Computed values

near-interface Ga dangling bond with three N back-bonds at SiO$_{2}$ on both polar faces of GaN, 0.7 Å into the GaN from interface 1, the Ga face, (0001), of GaN against SiO2, total charge 0, reaction: among the atoms of Ga-H + HCl, a step that breaks Ga-H and O-H and forms Ga-Cl and H-H; HISS (remark: one path at one site in one model; not checked against measurements); initial-state energy E$_{IS}$ referenced to the isolated neutral passivated dangling bond and HCl(g): -0.33 eV; E$_{FS}$ relative to isolated neutral passivated site + HCl(g): -0.41 eV
Si dangling bond back-bonded to two O atoms and one Si atom near the SiO$_{2}$/Si$_{0.75}$Ge$_{0.25}$(110) interface (Si$_{0.75}$Ge$_{0.25}$ strained to Si), 1.4 Å into the amorphous SiO2 from interface 1, total charge 0, reaction: Si-H + HCl → Si-Cl + H2; r2SCAN (remark: one path at one site in one model; not checked against measurements); initial-state energy E$_{IS}$ referenced to the isolated neutral passivated dangling bond and HCl(g): 0.31 eV; ΔE$_{TS}$ relative to a lone neutral passivated DB and HCl gas: 1.58 eV; total-energy change from separated reactants to separated products: -0.46 eV
Si dangling bond backed by two O and one Si near the SiO$_{2}$/Si(110) interface, 1.4 Å into the amorphous SiO2 from interface 1, total charge 0, reaction: Si-H + HCl → Si-Cl + H2; HISS (remark: one path at one site in one model; not checked against measurements); initial-state energy E$_{IS}$ referenced to the isolated neutral passivated dangling bond and HCl(g): 0.43 eV; ΔE$_{TS}$ relative to a lone neutral passivated DB and HCl gas: 1.91 eV; total-energy change from separated reactants to separated products: -0.28 eV